DFT results

Q: What does PBEsol give for Ga substituting for Si (9-fold site) in Zr5Si3 in Fmmm (1 in 12)?
A: The substitutional energy is 1.03 eV.

Q: What does r2SCAN give for Se substituting for Ag in Ag2ZnSnS4 in I-42m (1 in 10)?
A: The substitutional energy is 2.35 eV.

Q: What does r2SCAN+rVV10 give for niobium at the tin position (NbSn) in SrLa$_2$SnO$_6$ in P2$_1$/c (1 in 4) (remark: doubtful: it includes the strain energy of another functional's geometry)?
A: The substitutional energy is -2.80 eV.

Task: estimate the WC result for Hf substituting for Mg in wurtzite MgTe in P63mc (1 in 18) (remark: doubtful: it includes the strain energy of another functional's geometry).
Answer: substitutional energy 3.28 eV

Q: What does r2SCAN give for oxygen at the sulfur position (OS) (site 4 of 5) in Mo$_2$Re$_2$S$_5$Te$_3$ in Pm (1 in 10) (remark: doubtful: it includes the strain energy of another functional's geometry)?
A: The substitutional energy is -0.78 eV.

Task: estimate the GAM result for As substituting for Si in La2AlSi in Pmc21 (1 in 8) (remark: doubtful: it includes the strain energy of another functional's geometry).
Answer: substitutional energy -0.96 eV

Task: estimate the HSE06 result for copper at the zinc position (CuZn) in SrLa$_3$Zn$_2$ in P4/mmm (1 in 8) (remark: doubtful: it includes the strain energy of another functional's geometry).
Answer: substitutional energy 0.28 eV

Q: What does r2SCAN give for tin at the germanium position (SnGe) (site 1 of 2) in Si$_3$CGe$_2$ in P3m1 (1 in 8)?
A: The substitutional energy is 1.25 eV.

Task: estimate the PBEsol result for Pb substituting for Ca in CaCuBN in P4/nmm (1 in 8).
Answer: substitutional energy 4.42 eV

Task: estimate the PBEsol result for Zn substituting for Ga (site 1 of 3) in Ca2Pt3InGa4 in C222 (1 in 12).
Answer: substitutional energy 0.43 eV

Q: What does r2SCAN give for Li substituting for Ge in In2Ge2O7 in Fd-3m (1 in 8)?
A: The substitutional energy is 6.64 eV.

Q: What does PBEsol give for nitrogen at the oxygen position (N$_{\mathrm{O}}$) (site 1 of 2) in Ca$_2$VO$_3$ in Immm (1 in 24)?
A: The substitutional energy is 3.03 eV.

Task: estimate the r2SCAN+D3(BJ)-ATM result for molybdenum at the tantalum position (MoTa) in K$_2$TaNbO$_6$ in Cm (1 in 4).
Answer: substitutional energy 4.05 eV

Q: What does r2SCAN+rVV10 give for iron at the nickel position (FeNi) in Sc$_3$Ru$_2$Ni in P4/mmm (1 in 4)?
A: The substitutional energy is 1.22 eV.

Task: estimate the r2SCAN+SOC result for Li substituting for Mg in CaMgScIn in F-43m (1 in 8) (remark: doubtful: it includes the strain energy of another functional's geometry).
Answer: substitutional energy -0.01 eV

Q: What does PET-MAD-S 1.6 (machine-learned potential) give for aluminum at the gallium position (AlGa) (8-fold site) in Y$_2$Pt$_4$NiGa$_3$ in C222 (1 in 9)?
A: The substitutional energy is -0.45 eV.